Computed values

Compound  System  Method  Remark  Result
amorphous WO3 with 4.1 OH per nm² (a model of tungsten's native oxide), carrying the product of Mo(C6H6)2 → Mo(C6H6)* + C6H6  H2 adsorbed, cell footprint 1.46 nm²  transition-state theory on r²SCAN+rVV10  not checked against measurements; one patch of a glass that a learned potential made; the precursor's own reaction is doubtful  log10 of the rate coefficient for molecular desorption in s⁻¹ at 350 °C 13.1; log10 of the rate coefficient for molecular desorption in s⁻¹ at 450 °C 13.1
TiN(111), with a full layer of O in the places of the next N, and H on one O in three, carrying the product of Ru(chd)(CO)3 → Ru(chd)(CO)2* + CO  reaction Ru(chd)(CO)2* + H2 → RuH(CO)2(chd·H)* (and then RuC8H10O2 leaves to the gas), 0.93 nm² cell  optB88-vdW//r²SCAN+rVV10  not checked against measurements  reaction energy to the adsorbed products, relative to the separated reactants -0.35 eV; reaction energy from the separated reactants to the separated products 0.69 eV; E_des of the gaseous product 1.05 eV
(110) face of silicon in which every outermost atom carries one hydrogen atom  reaction Si-H* + MoOCl4 → Si-Cl* + MoHOCl3, cell footprint 1.25 nm²  r²SCAN+rVV10  this method missed its lab check on barriers; an electron probably moves on adsorption; the path was followed in a higher electronic state  activation barrier relative to the adsorbed state 1.40 eV
clean W(110)  reaction C11H26NSi* + H2O → C11H27NOSi + H* at a full inhibitor layer of (dimethylamino)dimethyl(octyl)silane (bound by SiMe2(nOct)(NMe2) → SiC11H26N* + CH3*; 1.3 per nm²), 1.48 nm² surface unit cell, gas-phase pressure of 10 Pa  transition-state theory on r²SCAN+rVV10  this method missed its lab check on layers' densities and losses; crowded by its periodic images; the adsorbed and transition states count from slightly different forms of the surface; the loss may only thin the layer; the reference surface relaxed to a lower form  log10(r_net / s⁻¹) per site at 150 °C, competing reactions neglected -10.6; log10(r_net / s⁻¹) per site at 250 °C, competing reactions neglected -8.4; log10(r_net / s⁻¹) per site at 350 °C, competing reactions neglected -6.8; log10(r_net / s⁻¹) per site at 450 °C, competing reactions neglected -5.7
Si0.5Ge0.5(100) whose mixed Si-Ge dimers bear OH on Si and H on Ge, on alternating sides of the row  reaction Ge-H* + RuO4 → Ge-(RuO4·H)*, cell footprint 1.22 nm²  optB88-vdW//r²SCAN+rVV10  not checked against measurements; one random arrangement of the alloy  reaction energy with the products still adsorbed and the surface annealed, referenced to the separated reactants -3.04 eV
hydroxylated monoclinic ZrO2(-111), with 4.5 bridging OH per nm², carrying the product of O-H* + MoO2(acac)2 → O-MoO2(acac)* + Hacac  H2 adsorbed, 1.33 nm² cell  transition-state theory on ωB97M-V//r²SCAN+rVV10  not checked against measurements  Arrhenius Ea for molecular desorption at 250 °C 0.10 eV; log10 of the rate coefficient for molecular desorption in s⁻¹ at 150 °C 12.6; log10 of the rate coefficient for molecular desorption in s⁻¹ at 250 °C 12.8; log10 of the rate coefficient for molecular desorption in s⁻¹ at 350 °C 12.9; log10 of the rate coefficient for molecular desorption in s⁻¹ at 450 °C 13.0
aminated m-HfO2(001) with 3.8 bridging NH2/nm² and 3.8 bridging OH/nm²  reaction O-H* + HfCl4 → O-HfCl3* + HCl, 1.06 nm² surface unit cell, gas-phase pressure of 10 Pa  transition-state theory on rev-vdW-DF2//r²SCAN+rVV10  not checked against measurements; the slab has a lower form  activation energy from the local Arrhenius slope for gaseous product desorption at 250 °C 0.45 eV; log10 k_des (k_des in s⁻¹) for the gaseous product at 250 °C 11.3
Ru(0001) + (2×2)-O_hcp at θ = 1/4  reaction [C6H6N]H* + Ru(EtCp)2 → [C6H6N]Ru(EtCp)* + EtCpH (Ru(EtCp)2 = bis(ethylcyclopentadienyl)ruthenium) at a full inhibitor layer of aniline (bound by aniline → C6H6N* + ½ H2; 4.0 per nm²), cell footprint 1.76 nm²  r²SCAN+rVV10  not checked against measurements; from a constrained structure, not a true saddle  transition-state energy referenced to the reactants at infinite separation 4.75 eV; activation barrier relative to the adsorbed state 5.46 eV
amorphous SiO2 with 4.1 OH per nm²  reaction O-H* + Ir(MeCp)(chd) → O-Ir(MeCp)(chd·H)* (Ir(MeCp)(chd) = (1,3-cyclohexadiene)(methylcyclopentadienyl)iridium), 1.45 nm² cell  optB88-vdW//r²SCAN+rVV10  r2SCAN+rVV10 missed its lab check on barriers; one patch of a glass that a learned potential made; the saddle may be that of another motion; the slab has a lower form  activation barrier relative to the adsorbed state 0.79 eV; transition-state energy referenced to the reactants at infinite separation -0.50 eV
amorphous Si3N4 with 4.3 NH2 and 4.3 NH per nm²  reaction [C9H21NO3Si]H* + Ru(EtCp)2 → [C9H21NO3Si]Ru(EtCp)* + EtCpH (Ru(EtCp)2 = bis(ethylcyclopentadienyl)ruthenium) at a full inhibitor layer of (3-aminopropyl)triethoxysilane (bound by APTES → SiC9H22NO3* + H*; 1.7 per nm²), less one molecule per cell,, 1.16 nm² cell, gas at 10 Pa  transition-state theory on rev-vdW-DF2//r²SCAN+rVV10  not checked against measurements; its edge-sharing tetrahedra may be unusually reactive; one patch of a glass that a learned potential made; the slab has a lower form; with estimated vibrations  log10 of the first-order rate constant for reaction of the adsorbed species, in s⁻¹, at 250 °C -16.9
clean Mo(110)  reaction Al(iBu)3 → Al(iBu)2* + iBu* (Al(iBu)3 = triisobutylaluminium) at a full inhibitor layer of (dimethylamino)trimethylsilane (bound by SiMe3(NMe2) → SiC5H14N* + ½ H2; 2.0 per nm²), less one molecule per cell,, 1.54 nm² surface unit cell, gas-phase pressure of 10 Pa  transition-state theory on rev-vdW-DF2//r²SCAN+rVV10  not checked against measurements; with estimated vibrations  Arrhenius activation energy for reaction from the adsorbed state (250 °C) 0.14 eV; log10 of the first-order rate constant for reaction of the adsorbed species, in s⁻¹, at 250 °C 11.7; base-10 logarithm of the reverse rate coefficient in s⁻¹ at 250 °C 7.2; log10 of the reactive uptake coefficient at 250 °C 0.0
amorphous Ta2O5 (4.7 OH per nm²) after chemisorption of MoO2(acac)2 as O-MoO2(acac)* at O-H* sites with release of acetylacetone (Hacac)  reaction MoO2(acac)* + H2 → MoHO2* + Hacac, 1.27 nm² surface unit cell, gas-phase pressure of 10 Pa  transition-state theory on optB88-vdW//r²SCAN+rVV10  not checked against measurements; one patch of a glass that a learned potential made; the precursor's own reaction is doubtful; the reference surface relaxed to a lower form; the slab has a lower form  Arrhenius activation energy for reaction from the adsorbed state (250 °C) 1.38 eV; log10 of the first-order rate constant for reaction of the adsorbed species, in s⁻¹, at 250 °C -2.1; base-10 logarithm of the reverse rate coefficient in s⁻¹ at 250 °C 4.0; activation energy from the local Arrhenius slope for gaseous product desorption at 250 °C 1.60 eV; log10 k_des (k_des in s⁻¹) for the gaseous product at 250 °C 3.8; log10 of the reactive uptake coefficient at 250 °C -15.3